Computed values

LDA run on ZrPt₅Co₂ (#139) finished: net spin moment = 0.56 Bohr magnetons per atom